HSE06 ΔSCF on r2SCAN+rVV10 geometries predicts that a surface O atom (bonded to Si, and to Hf of the adsorbate; 0.4 Å below the adsorbate-free surface's top heavy atom) beside the adsorbed product of the step O-Hf(NEtMe)3* + H2O2 → O-Hf(NEtMe)2(OOH)* + HNEtMe (earlier: Hf(NEtMe)4 binds at O-H and loses NEtMe as HNEtMe) on α-cristobalite SiO$_2$(101) slab with single (Q3) silanols at a coverage of 4.9 nm⁻² (surface coverage 0.61 nm⁻²) (remark: its lab check passed, but had no case like this; the product may have lower forms) has an O 1s core ionization energy (relative to the vacuum level of the surface with no adsorbate, calibrated using one experimental peak) of 536.29 eV and an O 1s chemical shift referenced to the substrate's own O 1s line of -1.66 eV.